Task: estimate the r²SCAN+U+rVV10 result for orthorhombic CrAg5Br8 in Cmmm.
Answer: electron effective mass m* 4.80 mₑ

Task: estimate the r²SCAN+U+rVV10 result for KTl2WCl8 in P2/m.
Answer: electron effective mass m* 2.60 mₑ

Q: What does r²SCAN+rVV10 give for monoclinic RbGeBrF2 in P2_1/m?
A: The electron effective mass m* is 1.10 mₑ.

Task: estimate the r²SCAN result for tetragonal TiNaRb2OF5 in I4mm.
Answer: electron effective mass m* 24.00 mₑ

Task: estimate the r²SCAN+U result for monoclinic UNaK2Cl6 in P2_1/c.
Answer: electron effective mass m* 48.00 mₑ

Q: What does r²SCAN+rVV10 give for YOI in P4/nmm?
A: The electron effective mass m* is 1.80 mₑ.

Q: What does r²SCAN+U+rVV10 give for rhombohedral VCd3Cl8 in R-3m?
A: The electron effective mass m* is 0.42 mₑ.

Task: estimate the r²SCAN+rVV10 result for orthorhombic LiRbTeS3 in Cmcm.
Answer: electron effective mass m* 0.15 mₑ

Q: What does r²SCAN give for monoclinic WSiO5 in C2/c?
A: The electron effective mass m* is 1.20 mₑ.

Q: What does r²SCAN give for orthorhombic PdBi2O5 in Pnma?
A: The electron effective mass m* is 0.47 mₑ.

Q: What does r²SCAN+rVV10 give for RbAgPbCl6 in P312?
A: The electron effective mass m* is 1.90 mₑ.

Task: estimate the r²SCAN+rVV10 result for orthorhombic ZnN6O14 in Fdd2.
Answer: electron effective mass m* 49.00 mₑ

Task: estimate the r²SCAN+rVV10 result for rhombohedral Tm2SiI2 in R-3m.
Answer: electron effective mass m* 0.32 mₑ

Q: What does r²SCAN+rVV10 give for γ-Hf(H2PO4)(PO4)·2H2O?
A: The electron effective mass m* is 3.90 mₑ.

Q: What does r²SCAN+U give for tetragonal AlNiAtO6 in P4_2nm?
A: The electron effective mass m* is 0.33 mₑ.

Q: What does r²SCAN+rVV10 give for monoclinic C6H12N2O8S3Zn in P2_1?
A: The electron effective mass m* is 8.30 mₑ.

Q: What does r²SCAN give for monoclinic AlTlGeS3 in P2_1/m?
A: The electron effective mass m* is 0.55 mₑ.

Q: What does r²SCAN+rVV10 give for triclinic C14H14ClN in P-1?
A: The electron effective mass m* is 2.80 mₑ.

Task: estimate the r²SCAN result for monoclinic CrBaTeO6 in C2.
Answer: electron effective mass m* 20.00 mₑ

Q: What does r²SCAN+U+rVV10 give for tetragonal MnTl2CsCl5 in I4/mcm?
A: The electron effective mass m* is 0.85 mₑ.

Task: estimate the r²SCAN result for monoclinic NaGeNbO5 in C2/c.
Answer: electron effective mass m* 0.99 mₑ

Task: estimate the r²SCAN+rVV10 result for tetragonal MgCu2Br4 in I-42m.
Answer: electron effective mass m* 0.28 mₑ

Q: What does r²SCAN+rVV10 give for monoclinic C4H5O2N3 in P2_1?
A: The electron effective mass m* is 2.50 mₑ.

Q: What does r²SCAN+rVV10 give for cubic ordered Mg0.75Cd0.25Po in P-43m?
A: The electron effective mass m* is 0.10 mₑ.

Task: estimate the r²SCAN+rVV10 result for triclinic C12H17NO3 in P-1.
Answer: electron effective mass m* 18.00 mₑ

Task: estimate the r²SCAN result for orthorhombic BiBa4SbO8 in Cmmm.
Answer: electron effective mass m* 0.54 mₑ

Q: What does r²SCAN+rVV10 give for monoclinic Bi4PbS7 in Cm?
A: The electron effective mass m* is 0.24 mₑ.

Q: What does r²SCAN give for Ba2AlNbO6 in Fm-3m?
A: The electron effective mass m* is 1.30 mₑ.

Task: estimate the r²SCAN result for RbCuSb2Se4·H2O in Pnma.
Answer: electron effective mass m* 0.23 mₑ

Q: What does r²SCAN+rVV10 give for trigonal Bi2Mg2Ca in P-3m1?
A: The electron effective mass m* is 0.31 mₑ.

Task: estimate the r²SCAN+rVV10 result for triclinic C15H13Br2ClN2O3 in P-1.
Answer: electron effective mass m* 3.20 mₑ

Q: What does r²SCAN give for monoclinic MgCu2SiSeS3 in Cm?
A: The electron effective mass m* is 0.28 mₑ.